## Cr adatom on a free-standing 1H-MoS2 monolayer with a nearest-neighbour S divacancy in the top layer, saddle-point geometry for through-sheet diffusion
r2SCAN+rVV10 results
out-of-plane position relative to the sheet centre plane: 0.45 Å
Bader charge on the Cr atom: 0.67 e
Hirshfeld moment on Cr: 1.79 μ_B
total magnetisation: 2 μ_B
shortest Cr–Mo interatomic distance: 2.22 Å
shortest Cr–S interatomic distance: 2.31 Å